Simulation summary

MnFe2Al (I4/mmm) was studied in DFT (LDA), where its max. atomic spin moment m<sub>s</sub> equals 1.975 μB.
Within DFT (PBE), rock-salt ScN (Fm-3m) is found to have a density of states within about 0.2 eV of the Fermi energy of 0.022 states/eV per atom, a polycrystalline shear modulus in the Voigt-Reuss-Hill approximation of 156.0 GPa, a Hill-averaged Young's modulus of 371.3 GPa, a second-order elastic constant C<sub>11</sub> of 389.4 GPa, a second-order elastic constant C<sub>12</sub> of 105.0 GPa and a second-order elastic constant C<sub>44</sub> of 165.9 GPa.
Sc<sub>2</sub>Al<sub>3</sub>GaN<sub>6</sub> (P4mm, No. 99) was studied in revPBE (remark: doubtful: it includes the strain energy of another functional's geometry), where its heat of formation equals -1.21 eV per atom.
When FeP (Pnma) is measured, the ordered moment is 0.37 μB (for Fe, 4.2 K, Fe II site). MnP-type iron monophosphide (Pnma, No. 62) was studied in vdW-DF-C09, where its max. atomic spin moment m<sub>s</sub> equals 0.554 μB.